Simulation summary

Calculations on YTiNbO6(031) surface (P21/c) with r2SCAN meta-GGA yield a specific surface energy of 1.23 J/m^2.